MEAM (force field) run on Ca5Mg (P4/mmm) finished: G_VRH = 9.95 GPa, aggregate Young's modulus Y (VRH) = 25.78 GPa, elastic stiffness constant C11 = 36.16 GPa, elastic stiffness constant C12 = 12.01 GPa, elastic stiffness constant C13 = 16.02 GPa, elastic stiffness constant C33 = 28.44 GPa
PET-OMAD-S+D3(BJ) (machine-learned potential) run on Cd8Te3Se4S (P3m1) finished: G_VRH = 12.89 GPa, aggregate Young's modulus Y (VRH) = 35.71 GPa, elastic stiffness constant C11 = 69.70 GPa, elastic stiffness constant C12 = 46.70 GPa, elastic stiffness constant C13 = 38.09 GPa, elastic stiffness constant C33 = 82.45 GPa
PET-OMAD-S (machine-learned potential) run on Au3Ag2 (P4/m) finished: G_VRH = 33.28 GPa, aggregate Young's modulus Y (VRH) = 92.36 GPa, elastic stiffness constant C11 = 177.8 GPa, elastic stiffness constant C12 = 116.0 GPa, elastic stiffness constant C13 = 118.0 GPa, elastic stiffness constant C33 = 170.3 GPa
SevenNet-l3i5 (machine-learned potential) run on Sr6NiPt (P312) finished: G_VRH = 6.81 GPa, aggregate Young's modulus Y (VRH) = 17.75 GPa, maximum phonon frequency at Γ (simulation cell) = 149.4 cm-1, enthalpy of mixing ΔH_mix from the P6322 end members Sr3Pt and Sr3Ni = -3.016 meV atom⁻¹, Hill-averaged Poisson ratio = 0.304, longitudinal wave speed cL in a polycrystal = 2.538 km s⁻¹
MACE-MPA-0+D3(BJ) (machine-learned potential) run on BaIrAlO6 (P312) finished: G_VRH = 36.02 GPa, aggregate Young's modulus Y (VRH) = 95.54 GPa, elastic stiffness constant C11 = 165.9 GPa, elastic stiffness constant C12 = 82.08 GPa, elastic stiffness constant C13 = 59.88 GPa, elastic stiffness constant C33 = 113.0 GPa
PBEsol run on Zn8SeTe7 (Pmm2) finished: G_VRH = 24.57 GPa, aggregate Young's modulus Y (VRH) = 63.64 GPa, Hill-averaged Poisson ratio = 0.295, longitudinal wave speed cL in a polycrystal = 3.848 km s⁻¹, polycrystalline shear wave velocity = 2.075 km s⁻¹, θD from the mean sound velocity = 229.3 K
MACE-MPA-0 (machine-learned potential) run on TaNb (R-3m) finished: G_VRH = 61.14 GPa, aggregate Young's modulus Y (VRH) = 167.0 GPa, maximum phonon frequency at Γ (simulation cell) = 238.6 cm-1, mixing energy relative to Nb and Ta in the Fd-3m structure = -20.91 meV atom⁻¹, Hill-averaged Poisson ratio = 0.366, longitudinal wave speed cL in a polycrystal = 4.873 km s⁻¹
PET-OMat-S (machine-learned potential) run on Li3AcP2 (P-3m1) finished: G_VRH = 39.07 GPa, aggregate Young's modulus Y (VRH) = 94.12 GPa, Hill-averaged Poisson ratio = 0.205, longitudinal wave speed cL in a polycrystal = 4.830 km s⁻¹, polycrystalline shear wave velocity = 2.943 km s⁻¹, θD from the mean sound velocity = 362.6 K
PET-OMAD-S (machine-learned potential) run on Zr2Ta3Ge4 (P2_1/c) finished: G_VRH = 86.25 GPa, aggregate Young's modulus Y (VRH) = 219.1 GPa, Hill-averaged Poisson ratio = 0.270, longitudinal wave speed cL in a polycrystal = 4.992 km s⁻¹, polycrystalline shear wave velocity = 2.802 km s⁻¹, θD from the mean sound velocity = 360.6 K
PBEsol run on In4AsNSb2 (Pm) finished: G_VRH = 20.41 GPa, aggregate Young's modulus Y (VRH) = 54.54 GPa, maximum phonon frequency at Γ (simulation cell) = 487.2 cm-1, enthalpy of mixing ΔH_mix from the Pmc21 end members In2AsSb and In2NSb = 42.55 meV atom⁻¹, Hill-averaged Poisson ratio = 0.336, HV (empirical estimate) = 3.083 GPa
MACE-MPA-0 (machine-learned potential) run on ZnCdSn2As4 (P1) finished: G_VRH = 19.00 GPa, aggregate Young's modulus Y (VRH) = 51.00 GPa, maximum phonon frequency at Γ (simulation cell) = 220.1 cm-1, Hill-averaged Poisson ratio = 0.342, longitudinal wave speed cL in a polycrystal = 3.848 km s⁻¹, polycrystalline shear wave velocity = 1.885 km s⁻¹
MACE-MPA-0 (machine-learned potential) run on BaSr2PbO5 (P-42m) finished: G_VRH = 14.67 GPa, aggregate Young's modulus Y (VRH) = 41.18 GPa, maximum phonon frequency at Γ (simulation cell) = 558.3 cm-1, Hill-averaged Poisson ratio = 0.403, longitudinal wave speed cL in a polycrystal = 4.049 km s⁻¹, polycrystalline shear wave velocity = 1.630 km s⁻¹
PBEsol run on CuGa2PS2 (I-4m2) finished: G_VRH = 41.47 GPa, aggregate Young's modulus Y (VRH) = 107.2 GPa, elastic stiffness constant C11 = 153.8 GPa, elastic stiffness constant C12 = 37.88 GPa, elastic stiffness constant C13 = 67.97 GPa, elastic stiffness constant C33 = 121.4 GPa
PET-OMat-S (machine-learned potential) run on Ti2CoCu3Al2 (Pm) finished: G_VRH = 38.24 GPa, aggregate Young's modulus Y (VRH) = 104.5 GPa, Hill-averaged Poisson ratio = 0.366
SevenNet-0 (machine-learned potential) run on BaNi3P2 (C2/m) finished: G_VRH = 29.75 GPa, aggregate Young's modulus Y (VRH) = 80.80 GPa, Hill-averaged Poisson ratio = 0.358, longitudinal wave speed cL in a polycrystal = 4.706 km s⁻¹, polycrystalline shear wave velocity = 2.215 km s⁻¹, θD from the mean sound velocity = 287.9 K
rigid-ion Morse (force field) run on Zr2SiGeO8 (I-4m2) finished: G_VRH = 97.82 GPa, aggregate Young's modulus Y (VRH) = 258.9 GPa, enthalpy of mixing ΔH_mix from the I41/amd end members ZrSiO4 and ZrGeO4 = 5.702 meV atom⁻¹, Hill-averaged Poisson ratio = 0.323, longitudinal wave speed cL in a polycrystal = 8.651 km s⁻¹, polycrystalline shear wave velocity = 4.421 km s⁻¹